Computed values

monoclinic ZrO₂(-111), hydroxylated (4.5 bridging OH per nm²), reaction O-H* + Zr(NMe2)4 → O-Zr(NMe2)3* + HNMe2 (Zr(NMe2)4 = tetrakis(dimethylamido)zirconium) at a full inhibitor layer of butanethiol (bound by BuSH + OH* → C4H9S* + H2O; 3.0 per nm²), at a gas pressure of 10 Pa, in a 1.33 nm² simulation cell
functional: transition-state theory on optB88-vdW//r2SCAN+rVV10
remark: not checked against measurements; an unconfirmed saddle; other bonds change too; the true top may be higher; with estimated vibrations
log10 of the reaction probability at 250 °C: -3.0

bare W(110) slab, reaction AlMe2(OiPr) → AlMe(OiPr)* + Me* (AlMe2(OiPr) = isopropoxodimethylaluminium) at a full inhibitor layer of butanethiol (bound by BuSH → C4H9S* + ½ H2; 6.1 per nm²), less one molecule per cell,, at a gas pressure of 10 Pa, in a 1.48 nm² simulation cell
functional: transition-state theory on rev-vdW-DF2//r2SCAN+rVV10
remark: not checked against measurements; from a constrained structure, not a true saddle; the inhibitors move aside, over an unknown barrier; the reference layer relaxed to a lower form; the top may be a constrained point on the way into the layer; with estimated vibrations
activation energy for reaction out of the adsorbed state from the Arrhenius equation at 250 °C: 0.93 eV
common logarithm of the forward reaction rate coefficient (per second, from the adsorbed state) at 250 °C: 3.1
log10(k_rev/s⁻¹) at 250 °C: 3.5
log10 of the site-normalised forward rate (s⁻¹) at 250 °C, reverse step neglected: -6.4

NH₂- and H-passivated Si(100)-(2×1) with one of each on every dimer and the NH₂ groups lined up on a single side of the row, reaction N-H* + Ru(EtCp)2 → N-Ru(EtCp)* + EtCpH (Ru(EtCp)2 = bis(ethylcyclopentadienyl)ruthenium) at a full inhibitor layer of butanethiol (bound by BuSH + NH2* → C4H9S* + NH3; 3.4 per nm²), less one molecule per cell,, at a gas pressure of 10 Pa, in a 1.18 nm² simulation cell
functional: transition-state theory on HSE06-D3(BJ)//r2SCAN+rVV10
remark: not checked against measurements; crowded by its periodic images; with estimated vibrations
common logarithm of the forward reaction rate coefficient (per second, from the adsorbed state) at 250 °C: -23.9

clean molybdenum (110) versus OH-terminated amorphous SiO₂ (4.1 OH/nm²), initial uptake of WCl5 with no inhibitor, precursor supplied at 10 Pa
functional: transition-state theory on optB88-vdW//r2SCAN+rVV10 (no better than guessing on published processes)
remark: r2SCAN+rVV10 missed its lab check on sticking probabilities; first steps on ideal surfaces, not a film's selectivity; one patch of a glass that a learned potential made; the slab has a lower form; this approach missed its lab check on selectivity; uptake on Mo(110) may be too high
orders of magnitude by which uptake on Mo(110) is faster than on SiO₂ at 250 °C: 0.1
orders of magnitude by which uptake on Mo(110) is faster than on SiO₂ at 400 °C: 0.7
orders of magnitude by which uptake on Mo(110) is faster than on SiO₂ at 550 °C: 1.2

bare Mo(110) slab, reaction Si(OH)(OtBu)3 → Si(OH)(OtBu)2* + OtBu* (Si(OH)(OtBu)3 = tris(tert-butoxy)(hydroxy)silane) at a full inhibitor layer of aniline (bound by aniline → C6H6N* + ½ H2; 2.6 per nm²), at a gas pressure of 10 Pa, in a 1.54 nm² simulation cell
functional: transition-state theory on r2SCAN+rVV10
remark: not checked against measurements; from a constrained structure, not a true saddle; with estimated vibrations
base-10 logarithm of the Arrhenius A factor for reaction from the adsorbed precursor state in s⁻¹ at 250 °C: 11.8
common logarithm of the forward reaction rate coefficient (per second, from the adsorbed state) at 250 °C: -36.6

GaN(0001), with OH on three in four of the top Ga atoms and H2O on the rest, reaction MoF6 → MoF5* + F*, 1.05 nm² cell, gas at 10 Pa
functional: transition-state theory on optB88-vdW//r2SCAN+rVV10
remark: r2SCAN+rVV10 missed its lab check on sticking probabilities; includes a surface proton's move; other bonds change too; the polar slab has an unscreened field; the saddle may be that of another motion; the slab has a lower form; with estimated vibrations
common logarithm of the forward reaction rate coefficient (per second, from the adsorbed state) at 250 °C: 1.7

β-Si3N4(0001) with 6.0 OH and 6.0 NH per nm², carrying the product of O-H* + Ru(PhEt)(Et-chd) → O-Ru(PhEt)(Et-chd·H)*, reaction Ru(PhEt)(Et-chd·H)* + H2 → RuH(PhEt)* + Et-chd·H2, 1.50 nm² of surface per supercell
functional: optB88-vdW//r2SCAN+rVV10
remark: not checked against measurements; the slab has a lower form
ΔE, separated reactants → adsorbed products: 0.64 eV
reaction energy between isolated reactants and isolated products: 0.78 eV
energy of desorption of the volatile product: 0.14 eV

bare β-Mo2N(001), MoCl5 adsorbed, 1.44 nm² of surface per supercell
functional: rev-vdW-DF2//r2SCAN+rVV10
remark: not checked against measurements; its electronic state is in doubt; r2SCAN+rVV10's magnetism here may be an artefact; the slab has a lower form
molecular E_ads, negative for exothermic adsorption: -6.42 eV

OH-terminated amorphous InGaZnO₄ (6.9 OH nm⁻²), reaction Hf(NEtMe)4 → Hf(NEtMe)3* + NEtMe* (Hf(NEtMe)4 = tetrakis(ethylmethylamido)hafnium), at a gas pressure of 10 Pa, in a 2.33 nm² simulation cell
functional: transition-state theory on HSE06-D3(BJ)//r2SCAN+rVV10
remark: r2SCAN+rVV10 missed its lab check on sticking probabilities; a higher saddle may lie on the way; a lower path may exist; includes a rearrangement of the surface; one patch of a glass that a learned potential made; the adsorbed molecule has a nearly broken bond; the product can fall back, so it assumes a further step that takes 1 s; the slab has a lower form; with estimated vibrations
common logarithm of the net per-site reaction rate in s⁻¹ at 150 °C, competition from other reactions ignored: -9.1
common logarithm of the net per-site reaction rate in s⁻¹ at 250 °C, competition from other reactions ignored: -7.4
common logarithm of the net per-site reaction rate in s⁻¹ at 350 °C, competition from other reactions ignored: -6.3
common logarithm of the net per-site reaction rate in s⁻¹ at 450 °C, competition from other reactions ignored: -6.9

amorphous MoO3 with 4.1 OH per nm² (a model of molybdenum's native oxide), carrying the product of O-H* + Ru(tmm)(CO)3 → O-Ru(CO)3(tmm·H)*, reaction Ru(CO)3(tmm·H)* + H2 → Ru(CO)2(tmm·H)(H2)* + CO, 1.46 nm² of surface per supercell
functional: rev-vdW-DF2//r2SCAN+rVV10
remark: not checked against measurements; one patch of a glass that a learned potential made; the ligand could probably leave far faster unaided
ΔE‡ (from the adsorbed state): 1.59 eV
transition-state level, with the zero of energy at the separated reactants: 1.36 eV

bare Ru(0001) slab, bis(ethylcyclopentadienyl)ruthenium adsorbed on a full inhibitor layer of (dimethylamino)dimethyl(octyl)silane (bound by SiMe2(nOct)(NMe2) → SiC12H28N* + ½ H2; 1.9 per nm²), 1.57 nm² of surface per supercell
functional: optB88-vdW//r2SCAN+rVV10
remark: not checked against measurements; the inhibitors move aside, over an unknown barrier
molecular E_ads, negative for exothermic adsorption: -1.36 eV

bare Cu(111) slab, reaction Ru(EtCp)2 → Ru(EtCp)* + EtCp* (Ru(EtCp)2 = bis(ethylcyclopentadienyl)ruthenium) at a full inhibitor layer of 1,2-ethanedithiol (bound by ethanedithiol → C2H5S2* + ½ H2; 6.1 per nm²), less one molecule per cell,, at a gas pressure of 10 Pa, in a 1.48 nm² simulation cell
functional: transition-state theory on r2SCAN+rVV10
remark: not checked against measurements; a surface atom is drawn up, over an unknown barrier; from a constrained structure, not a true saddle; the reference layer relaxed to a lower form; with estimated vibrations
base-10 logarithm of the Arrhenius A factor for reaction from the adsorbed precursor state in s⁻¹ at 250 °C: 13.9
common logarithm of the forward reaction rate coefficient (per second, from the adsorbed state) at 250 °C: -20.1

clean TiN(100), reaction [C6H6N]* + GaCl3 → Cl* + [C6H6N]GaCl2 at a full inhibitor layer of aniline (bound by aniline → C6H6N* + ½ H2; 4.5 per nm²), at a gas pressure of 10 Pa, in a 1.78 nm² simulation cell
functional: transition-state theory on r2SCAN+rVV10
remark: not checked against measurements; an unconfirmed saddle; with estimated vibrations
log10(k_rev/s⁻¹) at 250 °C: 7.4
log10 of the reaction probability at 250 °C: -10.7

a-HfO₂ at 6.7 OH nm⁻² with surface-bound O-Ru(EtCp)* from the Ru(EtCp)(dmpd) + O-H* ligand-exchange step with Hdmpd elimination, H2 adsorbed, at a gas pressure of 10 Pa, in a 1.19 nm² simulation cell
functional: transition-state theory on HSE06-D3(BJ)//r2SCAN+rVV10
remark: not checked against measurements; one patch of a glass that a learned potential made; the reference surface relaxed to a lower form
log10(equilibrium coverage) of the molecularly adsorbed species at 250 °C, as a fraction of sites and with reactions neglected: -8.8

bare Pt(111) slab, reaction Ru(tmm)(CO)3 → Ru(tmm)(CO)2* + CO* (Ru(tmm)(CO)3 = tricarbonyl(trimethylenemethane)ruthenium) at a full inhibitor layer of 3-hexyne (bound by hexyne → C6H9* + ½ H2; 3.0 per nm²), 1.67 nm² of surface per supercell
functional: optB88-vdW//r2SCAN+rVV10
remark: not checked against measurements; a higher saddle may lie on the way; a surface atom is drawn up, over an unknown barrier; an unconfirmed saddle; the inhibitors move aside, over an unknown barrier
transition-state level, with the zero of energy at the separated reactants: 1.92 eV
ΔE‡ (from the adsorbed state): 2.70 eV
ΔETS, inhibited minus uninhibited surface, each at its best site: 4.95 eV

OH-terminated amorphous Al₂O₃ (7.2 OH nm⁻²), MoO2Cl2 adsorbed on a full inhibitor layer of octylphosphonic acid (bound by OctPO3H2 → OctPO3H2*; 4.5 per nm²), less one molecule per cell,, 1.11 nm² of surface per supercell
functional: r2SCAN+rVV10
remark: one patch of a glass that a learned potential made; the reference layer relaxed to a lower form; the slab has a lower form
closest Cl···H contact, Cl of the molecule to H of an inhibitor: 2.04 Å
closest Mo···O contact, Mo of the molecule to O of an inhibitor: 2.11 Å
Δz of the precursor's Mo from the undisturbed layer's top heavy atom, positive above it: -7.3 Å
net Bader charge of the adsorbed molecule: -0.13 e